DFT results

With r2SCAN, we obtain for an O atom (bonded to 2 Ga and 1 Zn; 3.48 Å from the defect) at interstitial H (charge +1; as a hydroxyl; nearest metals Ga at 2.3 Å, Ga at 2.6 Å, In at 2.7 Å, Ga at 2.9 Å and Ga at 3.1 Å) in low-density amorphous structure of InGaZnO4 at 4.75 grams per cubic centimetre (remark: not checked against measurements; a learned potential made the glass; includes a lasting rearrangement of the glass; without the cell's charged background, about 0.2 eV higher per unit of positive charge; with the core hole its sign may differ) an initial-state O 1s core-level binding energy shift relative to the O average in the defect-free film of 0.54 eV and an O 1s BE shift (initial state only, same atom, defective minus pristine) of 0.31 eV.
Calculations on an O atom (bonded to 2 Ga and 1 Zn; 2.76 Å from the defect) at an O vacancy (charge +2; the missing O was bonded to 2 Ga and 2 Zn; nearest metals Ga at 1.8 Å, Zn at 2.3 Å, Zn at 2.6 Å, Ga at 2.6 Å and Zn at 3.0 Å) in amorphous Ga-Zn-O with Ga:Zn = 2:1 with r2SCAN (remark: not checked against measurements; a learned potential made the glass; includes a lasting rearrangement of the glass; without the cell's charged background, about 0.2 eV higher per unit of positive charge; with the core hole its sign may differ) yield an initial-state O 1s core-level binding energy shift relative to the O average in the defect-free film of 0.18 eV and an O 1s BE shift (initial state only, same atom, defective minus pristine) of 0.11 eV.
With r2SCAN, we obtain for an O atom (bonded to 4 In; 2.84 Å from the defect) at an O vacancy holding one H (charge -1; as H on metal; the missing O was bonded to 2 In and 1 Ga; nearest metals In at 1.8 Å, In at 2.2 Å, Ga at 2.9 Å, Ga at 3.2 Å and Ga at 3.2 Å) in amorphous In-Ga-O with In:Ga = 2:1 (remark: not checked against measurements; a learned potential made the glass; it may ionize in a larger cell; metals trap two of the electrons, and in HSE06 such forms are almost never as stable as charge +1; without the cell's charged background, about 0.2 eV higher per unit of positive charge; with the core hole its sign may differ) an initial-state O 1s core-level binding energy shift relative to the O average in the defect-free film of -0.11 eV and an O 1s BE shift (initial state only, same atom, defective minus pristine) of 0.00 eV.
With r2SCAN, we obtain for an O atom (bonded to 1 In, 2 Ga and 1 Zn; 3.57 Å from the defect) at an O vacancy (charge +2; the missing O was bonded to 3 Ga; nearest metals Ga at 2.0 Å, Ga at 2.1 Å, Ga at 2.2 Å, Zn at 2.7 Å and Zn at 3.1 Å) in amorphous InGaZnO_x (In/Ga/Zn molar ratio 1/2/1) (remark: not checked against measurements; a learned potential made the glass; without the cell's charged background, about 0.2 eV higher per unit of positive charge; with the core hole its sign may differ) an initial-state O 1s core-level binding energy shift relative to the O average in the defect-free film of -0.09 eV and an O 1s BE shift (initial state only, same atom, defective minus pristine) of -0.21 eV.
With r2SCAN, we obtain for an O atom (bonded to 3 Ga; 2.63 Å from the defect) at an O vacancy holding one H (charge -1; as H on metal; the missing O was bonded to 3 Ga; nearest metals Ga at 1.7 Å, Ga at 1.9 Å, Ga at 2.2 Å, Ga at 2.7 Å and Ga at 3.2 Å) in amorphous-phase Ga2O3 (remark: not checked against measurements; a learned potential made the glass; metals trap two of the electrons, and in HSE06 such forms are almost never as stable as charge +1; without the cell's charged background, about 0.2 eV higher per unit of positive charge; with the core hole its sign may differ) an initial-state O 1s core-level binding energy shift relative to the O average in the defect-free film of -0.21 eV and an O 1s BE shift (initial state only, same atom, defective minus pristine) of -0.30 eV.
Calculations on an O atom (bonded to 4 Zn; 3.81 Å from the defect) at interstitial H (charge -1; as a hydroxyl; nearest metals Zn at 2.4 Å, Zn at 2.5 Å, Zn at 2.6 Å, Ga at 2.6 Å and Zn at 3.0 Å) in amorphous InGaZnO_x (In/Ga/Zn molar ratio 1/3/6) with r2SCAN (remark: not checked against measurements; a learned potential made the glass; metals trap two of the electrons, and in HSE06 such forms are almost never as stable as charge +1; includes a lasting rearrangement of the glass; without the cell's charged background, about 0.2 eV higher per unit of positive charge; with the core hole its sign may differ) yield an initial-state O 1s core-level binding energy shift relative to the O average in the defect-free film of -0.22 eV and an O 1s BE shift (initial state only, same atom, defective minus pristine) of -0.33 eV.
Calculations on an O atom (bonded to 2 In, 1 Ga and 1 Zn; 3.53 Å from the defect) at an O vacancy holding one H (charge -1; as H on metal; the missing O was bonded to 2 In and 2 Ga; nearest metals Ga at 2.0 Å, In at 2.1 Å, In at 2.2 Å, Ga at 2.2 Å and In at 3.5 Å) in amorphous InGaZnO_x (In/Ga/Zn molar ratio 3/2/1) with r2SCAN (remark: not checked against measurements; a learned potential made the glass; metals trap two of the electrons, and in HSE06 such forms are almost never as stable as charge +1; without the cell's charged background, about 0.2 eV higher per unit of positive charge; with the core hole its sign may differ) yield an initial-state O 1s core-level binding energy shift relative to the O average in the defect-free film of -0.34 eV and an O 1s BE shift (initial state only, same atom, defective minus pristine) of -0.06 eV.
With r2SCAN, we obtain for an O atom (bonded to 1 In, 1 Ga and 1 Zn; 2.93 Å from the defect) at interstitial H (charge -1; as H on metal; nearest metals In at 1.9 Å, In at 1.9 Å, In at 2.9 Å, Zn at 3.3 Å and Ga at 3.4 Å) in amorphous In-Ga-Zn oxide (In:Ga:Zn = 2:1:1) (remark: not checked against measurements; a learned potential made the glass; usually not the lowest form at this charge; without the cell's charged background, about 0.2 eV higher per unit of positive charge; with the core hole its sign may differ) an initial-state O 1s core-level binding energy shift relative to the O average in the defect-free film of -0.22 eV and an O 1s BE shift (initial state only, same atom, defective minus pristine) of -0.16 eV.